Calculated properties

DFT-PBEsol run on Sr4CaZn in P4/mmm finished: lowest optical phonon at the zone centre (negative if imaginary) = 38.24 cm⁻¹
DFT-PBEsol run on Ca4ZnAl in P4/mmm finished: lowest optical phonon at the zone centre (negative if imaginary) = 59.46 cm⁻¹
MACE-MPA-0 (machine-learned potential) run on ordered Cd0.8Hg0.2Se0.2Te0.8 in Cm, No. 8 finished: lowest optical phonon at the zone centre (negative if imaginary) = 24.44 cm⁻¹
rVV10 run on ordered Hf0.5Zr0.5S1.5Se0.5 in C2/m, No. 12 finished: lowest optical phonon at the zone centre (negative if imaginary) = 24.21 cm⁻¹
DFT-PBEsol run on Sc4SiPS2 in I-4m2, No. 119 finished: lowest optical phonon at the zone centre (negative if imaginary) = 138.5 cm⁻¹
DFT-PBEsol run on CoRu4Mo in P-6m2, No. 187 finished: lowest optical phonon at the zone centre (negative if imaginary) = 73.98 cm⁻¹
DFT-PBEsol run on Pd2CaSb in Pnma, No. 62 finished: lowest optical phonon at the zone centre (negative if imaginary) = -46.97 cm⁻¹
PET-OMat-S (machine-learned potential) run on AlAgAu2 in P4/mmm, No. 123 finished: lowest optical phonon at the zone centre (negative if imaginary) = 55.54 cm⁻¹
DFT-PBEsol run on Rh2Mg2Si in P4/mbm, No. 127 finished: lowest optical phonon at the zone centre (negative if imaginary) = 109.6 cm⁻¹
DFT-PBEsol run on NiTaSi in P-62m, No. 189 finished: lowest optical phonon at the zone centre (negative if imaginary) = 108.1 cm⁻¹
PET-OMAD-S+D3(BJ) (machine-learned potential) run on ZrS2Br2 in P-1, No. 2 finished: lowest optical phonon at the zone centre (negative if imaginary) = 71.22 cm⁻¹
DFT-PBEsol run on ordered Sr0.25Ca0.75Cu in P3m1, No. 156 finished: lowest optical phonon at the zone centre (negative if imaginary) = 25.63 cm⁻¹
MACE-MPA-0 (machine-learned potential) run on Ba2AlSiP in P21/m finished: lowest optical phonon at the zone centre (negative if imaginary) = 37.26 cm⁻¹
DFT-PBEsol run on SnCu2MgSe4 in Pmn21, No. 31 finished: lowest optical phonon at the zone centre (negative if imaginary) = 35.64 cm⁻¹
DFT-PBEsol run on Al5Fe3 in P4/mmm, No. 123 finished: lowest optical phonon at the zone centre (negative if imaginary) = 133.7 cm⁻¹
PET-OMat-S (machine-learned potential) run on KNa2P in Pmmn finished: lowest optical phonon at the zone centre (negative if imaginary) = 48.02 cm⁻¹
DFT-PBEsol run on GaMo2B in P63/mmc, No. 194 finished: lowest optical phonon at the zone centre (negative if imaginary) = 92.41 cm⁻¹
DFT-PBEsol run on CuRh4Sc3 in R-3m, No. 166 finished: lowest optical phonon at the zone centre (negative if imaginary) = 99.27 cm⁻¹
PET-OMat-S (machine-learned potential) run on ordered MgS0.2Se0.8 in Immm, No. 71 finished: lowest optical phonon at the zone centre (negative if imaginary) = 86.79 cm⁻¹
PET-OMAD-S (machine-learned potential) run on CdAg2GeSe3Te in Cm, No. 8 finished: lowest optical phonon at the zone centre (negative if imaginary) = 27.48 cm⁻¹
PET-OMat-S (machine-learned potential) run on SnAg2Ca in Pmmn, No. 59 (remark: doubtful: it relaxed to a cell whose proportions differ from the given one's by over 8%) finished: lowest optical phonon at the zone centre (negative if imaginary) = 52.82 cm⁻¹
PET-MAD-S 1.6 (machine-learned potential) run on SrMg2Pt in Cmcm finished: lowest optical phonon at the zone centre (negative if imaginary) = 51.19 cm⁻¹
SevenNet-l3i5 (machine-learned potential) run on CdPb3SeTe3 in Cm, No. 8 finished: lowest optical phonon at the zone centre (negative if imaginary) = 28.50 cm⁻¹
DFT-PBEsol run on Pd5Cu2Sb in I4/mmm finished: lowest optical phonon at the zone centre (negative if imaginary) = 104.9 cm⁻¹